Calculated properties

HSE predicts that monoclinic TlCuFe₂Se₂S₂ (C2/m, no. 12) has a calculated band gap of 1.52 eV.